Computed values

S at the Σ9 (114)[1-10] symmetric tilt grain boundary in fcc Cu, 0.92 solute atoms per nm²
functional: r2SCAN
remark: this method missed its lab check; a lower structure may exist
min. E_seg, E(most stable segregation site) − E(most stable site in bulk Cu): -0.51 eV